Computed values

MACE-MPA-0 (machine-learned potential) predicts that the (010) surface of PdNiGe (Amm2) (11.1 Å film) has a surface energy of 1.4 J/m2.